DFT results

[HISS] tetragonal intermetallic Eu4Zn7CuGa8 (space group I-42m, no. 121) (remark: not the ground state): spin polarisation near the Fermi level = 1.95 %, highest spin moment of any atom = 6.949 μ_B
[PBEsol] trigonal intermetallic Sc3Ir2Co (space group P-3m1, no. 164), zirconium-for-scandium substitution (next to 1 Co and 7 Ir), dopant: Zr, 16.7% (remark: doubtful: the average over energy may be far from the value at the Fermi level itself, and can even change the other way): spin polarisation near the Fermi level = 16.18 %